* barium yttrium indium oxide (Ba₃YIn₂O₆) [P3̄m1]: r2SCAN minimum In–O interatomic distance 2.10 Å, minimum Y–O interatomic distance 2.23 Å, minimum Ba–O interatomic distance 2.82 Å
* Y₃Ga₉Al₂ intermetallic [Immm]: r2SCAN NN Ga–Ga separation 2.50 Å, minimum Ga–Al interatomic distance 2.62 Å, minimum Y–Ga interatomic distance 3.08 Å
* ordered W₀.₇₅Mo₀.₂₅B [Imm2]: r2SCAN NN B–B separation 1.88 Å, minimum W–B interatomic distance 2.31 Å, minimum Mo–B interatomic distance 2.32 Å
* Pb2ZrF8 [Pnma]: r2SCAN minimum Zr–F interatomic distance 2.04 Å, minimum Pb–F interatomic distance 2.42 Å